We ran PBEsol on sinoite (disilicon dinitride oxide) (ε_biax = +2% in the (100) plane, all other strains zero) and found that its mean distance to the closest neighbouring atom is 1.680 angstrom, its shortest Si–neighbor distance in the first coordination shell is 1.637 angstrom and its largest Si–ligand distance in the first coordination shell is 1.752 angstrom.

When TiNbV2N4 [P3m1] (-4.5% biaxial strain in the (0001) plane, other dimensions held) is calculated with PBEsol, the mean distance to the closest neighbouring atom is 1.913 angstrom, the shortest V–neighbor distance in the first coordination shell is 1.912 angstrom and the largest V–ligand distance in the first coordination shell is 2.124 angstrom.

We ran r²SCAN on HgZnSeTe [P3m1] (on the lattice of HgZnSTe) and found that its mean distance to the closest neighbouring atom is 2.550 angstrom and its average nearest-neighbor distance at the 4-coordinate Se site is 2.528 angstrom.

When Cl1 Cr1 P1 [P3m1] (at the lattice parameters of CrAsCl) is calculated with rev-vdW-DF2, the mean distance to the closest neighbouring atom is 2.333 angstrom and the average nearest-neighbor distance at the 3-coordinate P site is 2.242 angstrom.